Calculated properties

r2SCAN gives Al substituting for Co at the coincidence interface of B20 CoSi(001) with Ti-terminated TiN(111) (substituting on the most open Co site, one solute atom per 1.15 nm², matched at 6:15 surface cells, rotated by 0°, TiN strained by 1.5% and -2.4%) (remark: not checked against measurements; an idealized interface, with no sites tried inside the TiN; r2SCAN probably overstates its magnetism; the host has moments that may be an artifact; the interface was relaxed in a higher electronic state) a segregation energy from a substitutional site in bulk CoSi (negative if bound) of -1.30 eV.
DD-r2SCAN predicts that the ($\mathrm{Mg_{Ga}}$–$\mathrm{Zn_{Ga}}$) defect complex in GaN (gallium nitride) (in its lowest form at each charge) (remark: not checked against measurements) has a relaxation volume (charge 0) of 5.0 Å³, a slope of the formation energy with tensile biaxial strain in the (001) plane (charge 0) of -107 meV/%, a slope of the formation energy with tensile strain under uniaxial stress along [100] (charge 0, minimum over orientations) of -50 meV/% and a slope of the formation energy with tensile strain under uniaxial stress along [100] (charge 0, maximum over orientations) of -7 meV/%.
r2SCAN gives a $\mathrm{Sc_{Ce}}$ center in ceria (CeO$_{2}$) (space group Fm$\bar{3}$m, cubic) (net spin 1 μB at charge 0 and 0 μB at charge -1) (remark: from an extrapolated curve; such barriers missed their lab check, and real ones can be far lower) a Marcus capture barrier (electron capture at charge 0) of 0.36 eV, a classical capture barrier from the configuration-coordinate curves (hole capture at charge -1) of 0.10 eV and a Marcus capture barrier (hole capture at charge -1) of 0.14 eV.
r2SCAN predicts that HfC (hafnium carbide) (space group Fm$\bar{3}$m, cubic) (in tension along [100], other stresses relaxed) (remark: past the first instability in r2SCAN) has a strain energy (at 25% tensile strain) of 502.5 meV/atom.
r2SCAN predicts that polar o-Hf$_{0.75}$Zr$_{0.25}$O$_{2}$ with 3.12% of the cations replaced by Si (stress-free, one quasi-random Hf23Zr8SiO64 cell, uniform polarization reversal with the polar and spacer layers swapping roles) (remark: the same calculation in r2SCAN+rVV10 missed its lab check; another path to the same state is lower; real films switch at far lower fields) has an intrinsic coercive field from the path's steepest slope (forward) of 10.5 MV/cm and an intrinsic coercive field from the path's steepest slope (backward) of 10.6 MV/cm.
PBEsol on rescaled r2SCAN geometries predicts that an excess carbon atom in a-Ta$_{4}$N$_{5}$ (in one cell, at the highest saddle of the easiest endless path, with nearby atoms N 1.50, Ta 2.02, Ta 2.06, Ta 2.37 Å away, without zero-point energy) (remark: not checked against measurements; a most stable site has a host atom moved to another place, and a lower one may have been missed; an unconverged hop may be higher; for H in metallic glasses such barriers are mostly above the measured ones; a learned potential made the glass) has an activation energy of diffusion of 3.81 eV.
PBEsol gives interstitial nitrogen (N) at the metastable coincident interface between Ta-terminated WC-type TaN(0001) and Al-terminated θ-CuAl$_{2}$(001) (one solute atom per 1.08 nm², matched at 3:15 surface cells, rotated by 15°, TaN strained by 0.1% and -3.7%) (remark: the same calculation in r2SCAN missed its lab check; an idealized interface, with no sites tried inside the TaN; the clean interface may be only metastable; it's nearly two separate defects in one place; may depend strongly on the coverage; the conductor would break within itself first; the fracture surfaces are metastable) a Rice-Wang change in the work of separation per solute atom (negative if embrittling) (solute on the TaN fracture surface) of -0.85 eV.
r2SCAN gives polar orthorhombic (Pca21) Hf$_{0.5}$Zr$_{0.5}$O$_{2}$ with Er on 6.25% of the cation sites and compensating vacancies on 1.56% of the O sites ((111) film at -2% biaxial strain, one quasi-random Hf15Zr15Er2O63 cell, lowest unconstrained path found for polarization reversal in 32 formula units) (remark: not checked against measurements) a switching barrier of 34.0 meV per formula unit.
HSE06 gives a defect pair of Si-site Mg and Si-site vanadium in 4H-SiC (4H polytype, charge +1, spin 1, on the hexagonal site of Si and the quasi-cubic site of Si, about Cs symmetry) a net spin on all the C atoms of 1.85 electrons, a net spin on all the Mg atoms of 0.10 electrons, a net spin on all the Si atoms of 0.07 electrons and a net spin on all the V atoms of -0.02 electrons.
PBE0-D3(BJ)//ωB97X-D3(BJ) predicts that the reactant complex of the gas-phase ligand exchange Ru(C2H5)Cp(CO)2 + Al(CH3)3 → Ru(C2H5)(CH3)(CO)2 + Al(CH3)2Cp (singlet) (remark: not checked against measurements) has an enthalpy at 298 K relative to the separated reactants of -31.1 kJ/mol.
HSE06 gives a $\mathrm{Ni_{Y}}$ center in bixbyite Y$_{2}$O$_{3}$ (charge 0, spin 1/2, on the Y site with 6 O at a mean 2.28 Å, about Ci symmetry, nucleus: O with 3 Y at 2.20 to 2.25 Å and 1 Ni at 2.33 Å, 2.33 Å from the atom with the most spin, mean of 2 alike) a net p spin on the atom (in its PAW sphere) of 0.054 electrons.
transition-state theory on rev-vdW-DF2 on r2SCAN+rVV10 geometries gives one Kr atom in La$_{2}$Si$_{2}$O$_{7}$ glass (remark: not checked against measurements; a learned potential made the glass; uncertain by an order of magnitude or more; a real film may be far more permeable; in some cells a lower path may be missing, or the top is approximate, as no saddle converged, or what the saddle joins is unconfirmed, or one of the path's saddles is unconfirmed, so the barrier may be too low, or the energy may include a settling of the glass, or the gas only turns or shifts at the saddle) a log10 of the permeability in mol/(m s Pa) (dilute gas, 25 °C, median over 5 cells) of -70.4, a log10 of the permeability in mol/(m s Pa) (dilute gas, 200 °C, median over 5 cells) of -49.6, a log10 of the permeability in mol/(m s Pa) (dilute gas, 400 °C, median over 5 cells) of -39.2 and a log10 of the permeability in mol/(m s Pa) (dilute gas, 900 °C, median over 5 cells) of -28.6.
PBE0-D3(BJ)//ωB97X-D3(BJ) gives the gas-phase dissociative electron attachment e⁻ + SiCl3(iPr-amd) → SiCl3⁻ + iPr-amd (iPr-amd: N,N'-diisopropylacetamidinato) (remark: not checked against measurements) a thermochemical threshold energy at 0 K of 1.34 eV.
ωB97M-V/C-PCM//B3LYP-D4 gives aqueous HF/HCl etching of the B–O bond of B(OH)F-OSi(OH)$_{3}$ (borosilicate glass cluster model) (3 further explicit waters, etchant at 1 mol/L, its parts already together, associative path) (remark: this method missed its lab check; rough, as its top isn't a saddle) a Gibbs energy barrier at 25 °C (largest rise from the reactants or any minimum reached first, even off the path) of 31.5 kJ/mol and a log10 of the Eyring rate per bond in s⁻¹ (25 °C, 1 mol/L of preassociated etchant) of 7.3.
HSE06 on r2SCAN geometries predicts that a Zn atom (bonded to 4 O; 3.74 Å from the defect) at an O vacancy with one H 2.3 Å away (charge +1; as H on metal; the missing O was bonded to 1 In, 1 Ga and 1 Zn; the metals nearest to the vacant site are In at 2.1 Å, Zn at 2.4 Å, Ga at 3.3 Å, In at 3.5 Å and Zn at 3.7 Å) in low-density a-InGaZnO$_{4}$ model with ρ = 5.24 g·cm⁻³ (remark: such values missed their lab check; a learned potential made the glass; includes a lasting rearrangement of the glass; the sign means little, as η is near 1) has a quadrupole coupling C_Q of ⁶⁷Zn of -18.7 MHz.
PBEsol predicts that the band of the wag of SiH2 bonded to Ge and Si (mixed with the twist of SiH2 bonded to Ge and Si; rock of SiH3 bonded to Si; one mode per cell) at the reacting site after the step Si2H6(g) → Si2H5* + H* (at neighbouring atoms of two dimers in one row (bare Ge and bare Ge)) on clean (2 × 1) Ge(001) surface (2.6 nm² cell) (remark: not checked against measurements; the product may have lower forms) has an infrared intensity (per cell, field normal to the surface) of 17 km/mol.
r2SCAN with semicore states predicts that a Ga atom (bonded to 4 O at 1.81 to 1.88 Å) in amorphous indium gallium oxide with an atomic In:Ga ratio of 2:1 (defect-free, quenched sample 7) (remark: such values missed their lab check; a learned potential made the glass) has a quadrupole coupling C_Q of ⁷¹Ga of 14.7 MHz.
r2SCAN predicts that Cu replacing Sc at the coincidence interface between Al$_{3}$Sc(111) and Ti(0001) (one solute atom per 0.87 nm², matched at 1:4 surface cells, rotated by 0°, Ti strained by -1.6% and -1.6%) (remark: not checked against measurements; an idealized interface, with no sites tried inside the Ti) has a segregation energy from a substitutional site in bulk Al3Sc (negative if bound) (most stable site) of -1.23 eV.
rev-vdW-DF2 predicts that the band of the umbrella of CH3 bonded to N (2 modes per cell) at the reacting site before the step NMe2* → MeN=CH2* + H* (earlier: NMe2 is adsorbed alone) on pristine Mo(110) slab (1.1 nm² cell) (remark: such values missed their lab check in r2SCAN+rVV10) has a harmonic wavenumber (intensity-weighted mean) of 1404 cm-1.
HSE06-D3(BJ)//r2SCAN+rVV10 gives the etch step (*O)3SiF + ClF3(g) → (*O)2SiF2 + *OClF2 (ClF3 breaking the Si-O back bond) on amorphous SiO$_{2}$ surface with 4.1 fluorine atoms per square nanometer (at the Si that starts bonded to F at 1.56, O at 1.61, O at 1.62 and O at 1.64 Å, whose 1.64 Å bond breaks, 1.45 nm² cell) (remark: r2SCAN+rVV10 missed its lab check on barriers; a lower path may exist; one patch of a glass that a learned potential made; one site of one small amorphous model; the surface is metastable, as it has a lower form) an activation barrier (from the adsorbed state) of 1.01 eV, a transition-state energy (relative to the separated reactants) of 0.63 eV, a reverse barrier of 1.83 eV and an overall barrier (largest rise from any state to a later one) of 1.01 eV.
r2SCAN predicts that the ($\mathrm{C_{O}}$–$\mathrm{Sc_{Hf}}$) defect complex in HfO$_{2}$ (hafnium oxide) (space group Pca2$_{1}$, orthorhombic) (charge +3, at a 3-fold site of O, C1 symmetry, local vibrational mode: the 2nd highest of 3, an asymmetric O-C-O stretch) (remark: its lab check passed, but had no case like this) has a harmonic wavenumber of 1165 cm-1, a harmonic wavenumber (¹³C in place of ¹²C at the defect's C) of 1136 cm-1 and a harmonic wavenumber (¹⁸O in place of ¹⁶O at an O 1.33 Å from the defect's C) of 1149 cm-1.
rev-vdW-DF2 predicts that an ordered monolayer of the amine C18H39N (R-NH2 → RNH2*, R = octadecyl) on pristine (111) facet of Ir (5.24 molecules per nm², 1 per cell) (remark: this kind of calculation missed its lab check) has a monolayer thickness (from the uncoated surface's top atom to the molecules', not counting H) of 24.9 Å.
r2SCAN+rVV10 predicts that one HF molecule in As$_{2}$Se$_{3}$ glass (at one cell's lowest site, centred 2.83 Å from the nearest atom of the undisturbed glass, closest contact H to Se 2.12 Å, at rest) (remark: a learned potential made the glass) has a harmonic wavenumber of the guest with the glass held still (highest mode) of 3160 cm-1, a harmonic wavenumber of the guest with the glass held still (2nd highest mode) of 650 cm-1, a harmonic wavenumber of the guest with the glass held still (3rd highest mode) of 600 cm-1, a harmonic wavenumber of the guest with the glass held still (4th highest mode) of 220 cm-1, a harmonic wavenumber of the guest with the glass held still (5th highest mode) of 100 cm-1 and a harmonic wavenumber of the guest with the glass held still (6th highest mode) of 90 cm-1.
HSE06 on r2SCAN geometries predicts that Zn$_{2}$SnO$_{4}$ (P$_{4122}$) with 6.25% of the Zn sites occupied by Sb (1.5×10²¹ cm⁻³) (periodic array of neutral dopants, site beside 4 O, at the undoped r2SCAN lattice, site symmetry 2, no spin-orbit coupling) (remark: not checked against measurements; one dopant per cell can't show mixed charge states) has a number of free electrons per dopant of 1.